Computed values

monoclinic zirconium oxide, carbon replacing oxygen paired with niobium replacing zirconium / HSE (remark: the host may rearrange around C_O–Nb_Zr(+5); C_O–Nb_Zr(+5) may not be converged) / M_tot (q = +5): 0 μB